Sb_Ti in a-Ti38B25N37, site-averaged by r2SCAN (remark: not checked against measurements; a learned potential made the glass; some hops differ from the host atom's; sites were chosen for an easy hop of the host's atom) → energy gained on bringing a Ti vacancy from far away to a neighbouring site 0.67 eV, vacancy-hop activation energy relative to Ti self-diffusion (migration barrier difference minus binding energy) -0.90 eV
Pt on Ti's site in amorphous Ti42Si8N50, mean over sites by PBEsol on r²SCAN geometries (remark: not checked against measurements; a learned potential made the glass; some hops don't start from their lowest state; some hops differ from the host atom's; only 2 sites gave a value; sites were chosen for an easy hop of the host's atom) → energy gained on bringing a Ti vacancy from far away to a neighbouring site -0.11 eV